Computed values

monoclinic hafnium oxide, Lu–Lu defect pair (Lu_Hf–Lu_Hf), spin magnetic moments of 0 and 1 μB in charge states 0 and -1, respectively, metastable in charge state -1 / DFT (r2SCAN) (remark: one charge is never the lowest (negative U); the carrier changes its orbital on the way; one vibration describes it poorly; the host also self-traps holes; from an extrapolated curve; such barriers missed their lab check, and real ones can be far lower) / classical barrier to hole trapping by the defect in charge state -1, from configuration-coordinate curves 1.03 eV / ΔE_b for h⁺ capture (Marcus), initial charge state -1 0.77 eV
Si on C's site near the interface of SiO2 on the polar faces of 4H-SiC (model 3), 3.8 Å into the 4H-SiC from interface 1, the Si face, (0001), of 4H-SiC against SiO2, at a site bonded to 4 Si / DFT (r2SCAN) (remark: one site in one model; the same calculation in HSE06 missed its lab check) / thermodynamic transition level ε(+1/0) relative to the 4H-SiC valence band maximum 0.04 eV
TiN(111), with a full layer of O in the places of the next N, and H on one O in three, reaction O-H* + InMe3 → O-InMe2* + CH4 (first ligand exchange), 0.93 nm² cell / rev-vdW-DF2//r²SCAN+rVV10 (remark: r2SCAN+rVV10 missed its lab check on barriers) / ΔE‡ (from the adsorbed state) 0.27 eV / transition-state energy relative to the separated reactants -0.76 eV / E_b,rev referenced to the adsorbed products 1.27 eV
a-InGaZnO (In:Ga:Zn = 1:3:2), O atom (bonded to 2 In and 1 Ga; 2.75 Å from the defect) at an O vacancy (charge 0; the missing O was bonded to 1 In and 2 Ga; nearest metals Ga at 1.8 Å, In at 1.8 Å, Ga at 2.8 Å, Ga at 3.3 Å and Zn at 3.3 Å) / DFT (r2SCAN) (remark: not checked against measurements; a learned potential made the glass; with the core hole its sign may differ) / initial-state O 1s core-level binding energy shift relative to the O average in the defect-free film -0.35 eV / O 1s binding energy shift in the initial-state approximation, relative to the same atom without the defect -0.41 eV
aluminum nitride (P63mc), brittle cleavage along a (10-10) sheet of Cd solutes occupying Al lattice sites, B4 structure, planar density of cadmium atoms 1.62/nm², equivalent to 1 in 4 primitive cells of the plane, zero net cell charge, atomic layers 1.79 Å apart at the cleavage plane, each half ending in Al and N / DFT (r2SCAN) / unrelaxed separation energy at an opening displacement of 0.25 Å 0.539 J m-2 / unrelaxed separation energy at an opening displacement of 0.45 Å 1.325 J m-2 / unrelaxed separation energy at an opening displacement of 0.65 Å 2.133 J m-2 / unrelaxed separation energy at an opening displacement of 0.9 Å 3.024 J m-2 / unrelaxed separation energy at an opening displacement of 1.4 Å 4.252 J m-2 / unrelaxed separation energy at an opening displacement of 2.2 Å 5.099 J m-2
a free-standing (001) film of 6 cation layers cut from α-PbO2-type (Pbcn) TiO2, indexed on a 4.5 × 5.5 × 4.9 Å cell, 2×1 cell, with 5 H2O taken up on each face per 50 Å² cell / LDA on r²SCAN+rVV10 geometries (remark: not checked against measurements; these methods wrongly put other TiO2 phases below rutile) / E − E(bulk P42/mnm rutile + free H2O) at 0 K -286.2 meV per cation / bulk energy of the corresponding polymorph with respect to rutile (P42/mnm) -28.2 meV per cation
otherwise H-terminated Si(110), band of the Si-H stretch of SiH bonded to Ge and two Si (one mode per cell) at the reacting site after the step AsH3(g) → AsH2* + H* (at two bonded surface atoms (bare Ge and bare Ge)), simulation cell of 1.3 nm² / r²SCAN+rVV10 (remark: the product may have lower forms) / mean bond distance of the stretching bonds 1.494 angstrom / interatomic force constant along the bond axis, from the Cartesian Hessian 15.9 eV/Å²
uncovered (0001) face of ruthenium, band of the rock of CH3 bonded to C (mixed with the skeletal bend at N bonded to two C and Ru; the 5th highest in wavenumber of 5 such; one mode per cell) at the reacting site after the step SiH3(NiPr2) → SiH3* + NiPr2*, simulation cell of 1.0 nm² / DFT (PBEsol) (remark: not checked against measurements; the product may have lower forms) / I_IR per cell (E ⊥ surface) 0.0 km/mol
bimolecular gas-phase exchange VCl4 + AlH(CH3)2 → VHCl3 + Al(CH3)2Cl / ωB97X-D3(BJ) / V–Cl bond distance (reacting bond, first reactant) 2.12 angstrom / MBO(V–Cl) for the reacting bond in the first reactant 1.20 / q_Hirshfeld(V) in the first reactant 0.34 e / length of the reacting Al–H bond in the second reactant 1.59 angstrom / Mayer bond order of the second reactant's reacting aluminum–hydrogen bond 0.94 / Hirshfeld charge at the Al center of the second reactant 0.55 e
SiH2Cl2 adsorbed on O-precovered (17.0 nm⁻²) Si-terminated Mo3Si(110), A = 1.35 nm² / rev-vdW-DF2 (remark: this method missed its lab check on clean surfaces; the surface itself rearranges; the layer rearranges into a lower form than its reference; it may split as it lands; the search may have missed a lower arrangement of the layer; may include a further rebuilding of the surface) / E_ad (negative = bound) -0.42 eV
second transition state in the aqueous oxidation of the Si-H bond of Si-H at a corner of a ten-atom cage cut from silicon and capped with H, as on a (111) face (a cluster model of silicon) by ClO⁻, 3 further explicit waters, etchant at 1 mol/L, multistep oxidation; at this point: H-O forms, Si-H breaks and O-Cl breaks / B3LYP-D4/C-PCM / Si–H distance to the leaving group 1.562 angstrom / abs(ν_imag) 409 cm-1
Ga on Si's site near the interface of Si3N4 on the polar faces of GaN, 2.8 Å into the amorphous Si3N4 from interface 2, the N face, (000-1), of GaN against Si3N4, at a site bonded to 4 N / hybrid DFT (HSE06) (remark: one site in one model) / net spin moment, q = 0 1 μ_B / d(Ga–N), shortest bond of the Ga atom, q = 0 1.856 angstrom / q_IAO(Ga), charge state 0 0.86 e / largest Hirshfeld atomic magnetic moment, on N, in charge state 0 0.55 μ_B
electron attachment to isolated Mg(OH)(Me-amd) followed by cleavage to neutral Mg(OH) and the Me-amd⁻ anion, Me-amd: N,N'-dimethylacetamidinato / ωB97M-V//ωB97X-D3(BJ) (remark: not checked against measurements) / thermochemical reaction threshold ΔE(0 K) 2.68 eV
solid MgF2 (P42/mnm), etch reaction MgF2(s) + Hacnac(g) → MgF(acnac)(g) + HF(g) (acnac = 4-iminopent-2-en-2-olate) / ωB97M-V//r²SCAN+rVV10 (remark: only r2SCAN+rVV10 has a lab check's verdict) / total reaction energy per atom removed 3.54 eV
bare CoSi2(111), ending in a Si-Co-Si trilayer, C atom (bonded to 3 H and N; one of 8 alike) of intact adsorbed Zr(NMe2)4, coverage 0.91 per nm² / r²SCAN ΔSCF on r²SCAN+rVV10 geometries (remark: not checked against measurements) / core-level C 1s binding-energy shift (relative to C bonded to 3 H and N in gaseous Zr(NMe2)4, a mean over 8 such atoms, after adding the adsorbate-free surface's work function) -0.18 eV / initial-state part of the C 1s shift (relative to C bonded to 3 H and N in gaseous Zr(NMe2)4, a mean over 8 such atoms, after adding the adsorbate-free surface's work function) 1.89 eV / final-state (screening) part of the C 1s shift (relative to C bonded to 3 H and N in gaseous Zr(NMe2)4, a mean over 8 such atoms, after adding the adsorbate-free surface's work function) -2.07 eV
ZnO (P63mc) with Bi on 2.78% of the Zn sites (1.2×10²¹ cm⁻³), periodic array of neutral dopants, at the undoped r2SCAN lattice, no spin-orbit coupling / TASK on r²SCAN geometries (remark: not checked against measurements) / E_F relative to the CB edge 0.889 eV